First-principles data

DFT-r2SCAN predicts that monoclinic As8P8Te4 (P2_1/c, #14) (remark: the crystal is unstable) has a negative of the reaction energy for O2 uptake of 5.98 eV per molecule.